GaO<sub>6</sub>Rh<sub>2</sub>Sc in R3 / DFT (r2SCAN) / shear modulus μ 75 GPa / Young's modulus 201 GPa